A sheet of Mo2S3Se (Pm) (1 layer) was studied in r2SCAN+D3(BJ) (remark: doubtful), where its VBM depth below vacuum equals 6.19 eV.

The (110) face of beta-LiAl (Fd3̄m, no. 227) (11.2-Å-thick slab) was studied in DFT (PBEsol), where its avg. NN distance rNN equals 2.713 Å, its separation of the film's two opposite outermost atomic planes equals 9.341 Å and its minimum nearest-neighbour distance equals 2.652 Å.

The (0001) face of ilmenite-type MgTiO₃ (13.9-Å-thick slab) was studied in DFT (PBE), where its E_vac − E_CBM equals 2.28 eV.

A neutral As-site vacancy (site 1 of 3) in In₅P₂As₃ (Cm, no. 8) (30-site supercell) was studied in DFT (r2SCAN) (remark: doubtful), where its net μ_spin per cell equals 0.109 μB and its highest spin moment of any atom equals 0.016 μB.

Within DFT (PBE), the (11-20) surface of K4ZnP2 (R-3m) (14.2 Å film) is found to have a VBM depth below vacuum of 2.77 eV.

ZrTi3 (P63/mmc) was studied in DFT (PBEsol), where its density of states within about 0.2 eV of the Fermi energy equals 1.148 states/eV per atom.

Within DFT (PBEsol), the (010) face of Ga₄AsSb₃ (Cm, no. 8) (8.5-Å-thick slab) is found to have an E_vac − E_CBM of 4.01 eV.

A neutral Ti-site vacancy (site 6 of 8) in Ti₂SiGe (Pm, no. 6) (32-site supercell) was studied in DFT (PBEsol), where its average outward relaxation of the first-neighbor shell around the defect equals -0.044 Å and its maximum host-atom displacement equals 0.102 Å.

CoNi₂Ge₆ (Immm, no. 71) was studied in rSCAN, where its calculated band gap equals 0.00 eV.

Within HSE06@PBE, SnGeSi₂O₈ (Imm2, no. 44) is found to have a calculated band gap of 4.56 eV.

Within PBEsol+D3(BJ), Au replacing Cd (site 1 of 2) in CdZnS₂ (P3m1, no. 156) (with 25% gold) (remark: doubtful) is found to have a net μ_spin per cell of 0.073 μB and a highest spin moment of any atom of 0.023 μB.

Within hybrid DFT (HSE06), the (001) face of Pb₃SSe₂ (Immm, no. 71) (19.2-Å-thick slab) is found to have a calculated minimum vertical band gap of 0.779 eV.